Computed values

* MnLi<sub>2</sub>SiO<sub>4</sub> [Pc]: r²SCAN+U mean atoms-in-molecules (AIM) basin volume for Li 3.1 Å³, mean atoms-in-molecules (AIM) basin volume for Mn 11.8 Å³, mean atoms-in-molecules (AIM) basin volume for Si 2.8 Å³, mean atoms-in-molecules (AIM) basin volume for O 16.1 Å³
* Mn<sub>4</sub>BiSe<sub>8</sub> [R-3m]: r²SCAN+rVV10 mean atoms-in-molecules (AIM) basin volume for Bi 23.8 Å³, mean atoms-in-molecules (AIM) basin volume for Mn 10.8 Å³, mean atoms-in-molecules (AIM) basin volume for Se 30.8 Å³
* GdSiO [R-3m]: r2SCAN mean atoms-in-molecules (AIM) basin volume for Gd 15.9 Å³, mean atoms-in-molecules (AIM) basin volume for Si 23.1 Å³, mean atoms-in-molecules (AIM) basin volume for O 14.5 Å³
* Ir<sub>2</sub>Hf<sub>3</sub>Sc [Pmc2<sub>1</sub>]: r2SCAN mean atoms-in-molecules (AIM) basin volume for Sc 11.6 Å³, mean atoms-in-molecules (AIM) basin volume for Hf 15.1 Å³, mean atoms-in-molecules (AIM) basin volume for Ir 31.3 Å³
* La<sub>4</sub>P<sub>3</sub>Te [P6<sub>3</sub>/mmc]: r²SCAN+rVV10 mean atoms-in-molecules (AIM) basin volume for La 23.0 Å³, mean atoms-in-molecules (AIM) basin volume for P 33.0 Å³, mean atoms-in-molecules (AIM) basin volume for Te 42.6 Å³
* WCs<sub>2</sub>Se<sub>4</sub> [Pnma]: r²SCAN+rVV10 mean atoms-in-molecules (AIM) basin volume for Cs 38.1 Å³, mean atoms-in-molecules (AIM) basin volume for W 17.3 Å³, mean atoms-in-molecules (AIM) basin volume for Se 39.8 Å³
* CeThIr2P2 [P-3m1]: r2SCAN mean atoms-in-molecules (AIM) basin volume for Ce 18.7 Å³, mean atoms-in-molecules (AIM) basin volume for Th 20.2 Å³, mean atoms-in-molecules (AIM) basin volume for Ir 21.8 Å³, mean atoms-in-molecules (AIM) basin volume for P 17.8 Å³
* GaIrCaSr [R3m]: r²SCAN+rVV10 mean atoms-in-molecules (AIM) basin volume for Sr 30.2 Å³, mean atoms-in-molecules (AIM) basin volume for Ca 30.0 Å³, mean atoms-in-molecules (AIM) basin volume for Ir 39.0 Å³, mean atoms-in-molecules (AIM) basin volume for Ga 21.4 Å³
* CrSr<sub>2</sub>O<sub>3</sub>Br [P4/nmm]: r²SCAN+U+rVV10 mean atoms-in-molecules (AIM) basin volume for Sr 16.4 Å³, mean atoms-in-molecules (AIM) basin volume for Cr 8.2 Å³, mean atoms-in-molecules (AIM) basin volume for O 13.6 Å³, mean atoms-in-molecules (AIM) basin volume for Br 33.1 Å³
* AgNa<sub>2</sub>RbBr<sub>4</sub> [Cmcm]: r²SCAN+rVV10 mean atoms-in-molecules (AIM) basin volume for Rb 28.2 Å³, mean atoms-in-molecules (AIM) basin volume for Na 9.9 Å³, mean atoms-in-molecules (AIM) basin volume for Ag 22.6 Å³, mean atoms-in-molecules (AIM) basin volume for Br 41.4 Å³
* Au<sub>3</sub>AgAc<sub>2</sub> [Pmm2]: r2SCAN mean atoms-in-molecules (AIM) basin volume for Ac 25.7 Å³, mean atoms-in-molecules (AIM) basin volume for Ag 24.5 Å³, mean atoms-in-molecules (AIM) basin volume for Au 27.8 Å³
* C<sub>14</sub>H<sub>18</sub>ClNO<sub>2</sub> [P-1]: r²SCAN+rVV10 mean atoms-in-molecules (AIM) basin volume for C 8.7 Å³, mean atoms-in-molecules (AIM) basin volume for H 6.7 Å³, mean atoms-in-molecules (AIM) basin volume for O 15.2 Å³, mean atoms-in-molecules (AIM) basin volume for N 11.8 Å³, mean atoms-in-molecules (AIM) basin volume for Cl 31.3 Å³
* Co<sub>3</sub>Fe [P-1]: r2SCAN mean atoms-in-molecules (AIM) basin volume for Fe 10.8 Å³, mean atoms-in-molecules (AIM) basin volume for Co 11.3 Å³
* Cs2HgPo [Fm-3m]: r²SCAN+rVV10 mean atoms-in-molecules (AIM) basin volume for Cs 38.9 Å³, mean atoms-in-molecules (AIM) basin volume for Hg 43.0 Å³, mean atoms-in-molecules (AIM) basin volume for Po 60.6 Å³
* Sn<sub>3</sub>Co<sub>2</sub> [R-3c]: r2SCAN mean atoms-in-molecules (AIM) basin volume for Co 14.6 Å³, mean atoms-in-molecules (AIM) basin volume for Sn 22.6 Å³
* RhCu [P4/nmm]: r2SCAN mean atoms-in-molecules (AIM) basin volume for Rh 14.2 Å³, mean atoms-in-molecules (AIM) basin volume for Cu 11.2 Å³
* Ga2GeTe4 [I-4]: r²SCAN+rVV10 mean atoms-in-molecules (AIM) basin volume for Ga 18.4 Å³, mean atoms-in-molecules (AIM) basin volume for Ge 25.7 Å³, mean atoms-in-molecules (AIM) basin volume for Te 42.1 Å³
* Y2Fe7 [R-3m]: r2SCAN mean atoms-in-molecules (AIM) basin volume for Y 15.1 Å³, mean atoms-in-molecules (AIM) basin volume for Fe 15.6 Å³
* Ga<sub>4</sub>Sc<sub>3</sub>La [Pmma]: r2SCAN mean atoms-in-molecules (AIM) basin volume for La 23.3 Å³, mean atoms-in-molecules (AIM) basin volume for Sc 12.9 Å³, mean atoms-in-molecules (AIM) basin volume for Ga 25.9 Å³
* In<sub>3</sub>NbCs<sub>7</sub>As<sub>5</sub> [P-1]: r²SCAN+rVV10 mean atoms-in-molecules (AIM) basin volume for Cs 40.9 Å³, mean atoms-in-molecules (AIM) basin volume for Nb 16.6 Å³, mean atoms-in-molecules (AIM) basin volume for In 37.2 Å³, mean atoms-in-molecules (AIM) basin volume for As 40.8 Å³
* CoIrAl2 [Fm-3m]: r2SCAN mean atoms-in-molecules (AIM) basin volume for Co 14.3 Å³, mean atoms-in-molecules (AIM) basin volume for Ir 27.1 Å³, mean atoms-in-molecules (AIM) basin volume for Al 4.5 Å³
* AlZnPdHf [F-43m]: r2SCAN mean atoms-in-molecules (AIM) basin volume for Hf 13.8 Å³, mean atoms-in-molecules (AIM) basin volume for Pd 22.8 Å³, mean atoms-in-molecules (AIM) basin volume for Zn 16.8 Å³, mean atoms-in-molecules (AIM) basin volume for Al 10.9 Å³
* CsSbF<sub>6</sub> [R-3m]: r2SCAN mean atoms-in-molecules (AIM) basin volume for Cs 35.8 Å³, mean atoms-in-molecules (AIM) basin volume for Sb 8.2 Å³, mean atoms-in-molecules (AIM) basin volume for F 17.7 Å³
* Rb2TcI2Cl4 [I4/mmm]: r²SCAN+rVV10 mean atoms-in-molecules (AIM) basin volume for Rb 28.8 Å³, mean atoms-in-molecules (AIM) basin volume for Tc 13.4 Å³, mean atoms-in-molecules (AIM) basin volume for I 43.8 Å³, mean atoms-in-molecules (AIM) basin volume for Cl 31.2 Å³